Task: estimate the DFT-PBEsol result for a neutral Al vacancy in rhombohedral Al₂Co₂Cu [#166] (simulation box of 35 atoms).
Answer: density of states within about 0.4 eV of the Fermi level 0.985 states/eV per atom, spin polarisation near the Fermi level -43.63 %, net spin moment of the cell 14.2 μB and largest spin moment on one atom 1.329 μB

Task: estimate the DFT-r2SCAN result for hexagonal B₄HfZr [#191].
Answer: density of states within about 0.2 eV of the Fermi level 0.104 states/eV per atom

Q: What does DFT-r2SCAN give for a Sn substitutional on Ge (site 2 of 5) in triclinic C₉Ge₅Si₂ [#1] (site fraction 1/15)?
A: The substitution energy is 1.20 eV.

Task: estimate the HISS result for a 2D sheet of monoclinic AlCl₆In [#5] (4-layer stack).
Answer: ionization energy 9.50 eV

Task: estimate the MS-PBEl result for rhombohedral Pd₆S₅Te [#155] (remark: doubtful: it includes the strain energy of another functional's geometry).
Answer: formation energy -0.10 eV per atom

Task: estimate the DFT-HSE06 result for a Ru substitutional on Os in alpha-osmium tetraphosphide (site fraction 1/6).
Answer: calculated widest gap near the Fermi level 1.376 eV and calculated gap between filled and empty levels 1.376 eV
When undoped OsP4 (r, CdP4 type, P21/c) is measured, the band gap is 0.4 eV (powder, 300 to 500 K, thermal gap, twice the resistivity activation energy, resistivity vs temperature).

Task: estimate the MS-B86bl result for the trigonal Al₂As₃In₂P (112̄0) surface [#156] (10.3 Å thick film).
Answer: electron affinity 3.64 eV

Q: What does DFT-r2SCAN give for the (010) surface of SrW2O6 [C2/m] (8.8 Å film)?
A: The calculated smallest direct gap is 2.022 eV.

Q: What does DFT-HSE06 give for In substituting for Zn in La2Rh3Zn [R-3m] (1 in 4)?
A: The substitution energy is -0.06 eV.

Q: What does DFT-r2SCAN give for a Sc substitutional on Sn (10-fold site) in hexagonal Pt₂Sn₃ [#194] (16.7% Sc substitution)?
A: The density of states within about 0.4 eV of the Fermi level is 0.279 states/eV per atom.

Task: estimate the vdW-DF-cx result for Bi substituting for Y in fergusonite YNbO4 [C2/c] (1 in 4) (remark: doubtful: it includes the strain energy of another functional's geometry).
Answer: substitution energy 6.97 eV

Q: What does DFT-HSE06 give for the monoclinic PbSSnTe (0 1 0) surface [#11] (4.3 Å thick film)?
A: The surface energy is 0.12 J/m².